{"formula": "MnFePtNi", "sg": "Imm2", "case": "neutral antisite nickel on the manganese sublattice, 32-atom cell", "xc": "PBEsol", "density of states within about 0.4 eV of the Fermi level [states/eV per atom]": 1.299, "spin polarisation near the Fermi level [%]": -0.63, "net spin moment of the cell [μB]": 4.163, "largest spin moment on one atom [μB]": 2.799}
{"formula": "Magnéli phase Ti8O15", "xc": "BLYP", "density of states within about 0.4 eV of the Fermi level [states/eV per atom]": 0.516, "spin polarisation near the Fermi level [%]": 19.56, "largest spin moment on one atom [μB]": 0.355}
{"formula": "Hf3Zr2Se6Te4", "sg": "P3m1", "case": "tin substituting for zirconium (site 1 of 2), 1 in 6", "xc": "rVV10", "density of states within about 0.4 eV of the Fermi level [states/eV per atom]": 0.257}
{"formula": "IrCu2Al4", "sg": "Cmmm", "case": "silver substituting for copper, 25% Ag", "xc": "LDA", "density of states within about 0.4 eV of the Fermi level [states/eV per atom]": 0.233}
{"formula": "Cu7Ge", "sg": "Fm-3m", "case": "neutral Cu vacancy (next to 12 Cu), 32-atom cell", "xc": "PBEsol", "density of states within about 0.4 eV of the Fermi level [states/eV per atom]": 0.288}
{"formula": "Mg3RhAg", "sg": "C2/c", "case": "lithium substituting for magnesium (next to 2 Ag, 9 Mg and 3 Rh), 1 in 18", "xc": "r2SCAN", "density of states within about 0.4 eV of the Fermi level [states/eV per atom]": 0.369}
{"formula": "ScNbPd14", "sg": "P4/mmm", "xc": "HSE06", "density of states within about 0.4 eV of the Fermi level [states/eV per atom]": 0.585}
{"formula": "Hf5Zn2Ga", "sg": "I4/mmm", "xc": "OFR2", "density of states within about 0.4 eV of the Fermi level [states/eV per atom]": 0.812}
{"formula": "BaAg10Zn2", "sg": "P-1", "case": "neutral zinc vacancy, 26-atom cell", "xc": "SG4", "density of states within about 0.4 eV of the Fermi level [states/eV per atom]": 0.334}
{"formula": "HfTaSe4", "sg": "P-3m1", "case": "neutral antisite tantalum on the hafnium sublattice, 36-atom cell", "xc": "mBEEF", "density of states within about 0.4 eV of the Fermi level [states/eV per atom]": 0.398}
{"formula": "Ti2Cr2N3", "sg": "Fmmm", "xc": "SCAN+rVV10", "density of states within about 0.4 eV of the Fermi level [states/eV per atom]": 0.648}
{"formula": "Y2Ag2MgGa2", "sg": "C2/m", "xc": "r2SCAN+D3(BJ)-ATM+SOC", "density of states within about 0.4 eV of the Fermi level [states/eV per atom]": 0.524, "energy of mixing from Y2Ag2Ga3 and Y2Ag2Mg3 in the C2/m structure [meV/atom]": -22.41}